DFT results

Crystal & Case & Method & Remark & Result \\
\hline
ZrO$_{2}$, polar orthorhombic phase (Pca21) & (111) film at -3% biaxial strain, uniform polarization reversal with the polar and spacer layers swapping roles & r²SCAN+rVV10 & not checked against measurements & spontaneous polarisation along c, taken as half the switched charge 60.1 μC/cm²; out-of-plane spontaneous polarization 36.3 μC/cm² \\
orthorhombic HfO2(100) on amorphous SiO2 & Si atom (bonded to 4 O at 1.60 to 1.63 Å; 0.6 Å into the amorphous SiO2 from the interface) in a stack & HSE06 hybrid DFT & one small model of the interface & ground-state intrinsic atomic orbital charge q$_{IAO}$ of Si 1.75 e \\
(0001) surface of β-Si$_{3}$N$_{4}$ with NH$_{2}$ and NH coverages of 6.0 and 6.0 nm⁻² & surface N atom (bonded to 2 H and 2 Si; donating 2 H bonds to N; 1.4 Å below the adsorbate-free surface's top heavy atom) beside intact adsorbed TiI4, coverage 0.67 per nm² & PBEsol ΔSCF on r²SCAN+rVV10 geometries & its lab check passed, but had no case like this; a bond of the surface opens & N 1s XPS peak position on a binding-energy scale zeroed at the adsorbate-free surface's vacuum level and calibrated with one measured line 402.98 eV; N 1s relative binding energy (substrate line set to zero) 2.43 eV \\
CH$_{2}$NH$_{2}$(ads) → CHNH$_{2}$(ads) + H(ads) on Si-terminated IrSi(011) (axes b < a < c) & - & optB88-vdW//rev-vdW-DF2 & the same calculation in rev-vdW-DF2 missed its lab check & forward barrier E$_{a}$,fwd, referenced to the adsorbed reactant 0.74 eV \\
rutile TiO2 with 1 Ca for Ti and 2 interstitial H in 8 formula units & lowest arrangement found, stress-free, space group Cm & r²SCAN+rVV10 & not checked against measurements & effective CN of Ca atoms 6; maximum calcium offset with respect to its site in the ideal structure 0.11 Å; maximum oxygen offset with respect to its site in the ideal structure 0.37 Å; average H bond length 0.979 Å; smallest nearest-neighbor distance around H 0.979 Å; effective CN of H atoms 1 \\
gaseous BBr3(SMe2) & name: tribromo(dimethyl sulfide)boron & B2GP-PLYP-D3(BJ)//ωB97X-D3(BJ) & not checked against measurements; DFT may falsely share the charge between the ion's pieces & adiabatic IP (cation fragments into a weakly bound complex) 8.89 eV \\
zincblende boron phosphide & point defect La$_{B}$, neutral, La relaxed off the site, 1e20 defects/cm³ & HSE06 (partly with r²SCAN force constants) + T-matrix and Boltzmann transport & the same calculation in r2SCAN missed its lab check; from a small supercell, whose images affect the defect strongly; rough, as an atom is too loosely held to be harmonic; the force constants are rough & phonon thermal conductivity at 200 K 119 W/(m·K); phonon thermal conductivity at 400 K 86.8 W/(m·K); phonon thermal conductivity at 600 K 71.0 W/(m·K) \\
Ru(0001), with a quarter layer of O in hcp hollows (2×2) & Hf atom (bonded to 4 N, and to O of the surface) of intact adsorbed Hf(NMe2)4, coverage 0.99 per nm² & r²SCAN ΔSCF on r²SCAN+rVV10 geometries & its lab check passed, but had no case like this; its calibration, in a metal, may not carry over; less sure for a transition metal in a compound & Hf 4f7/2 core-level binding energy relative to E$_{F}$ (calibrated against one experimental peak) 15.30 eV \\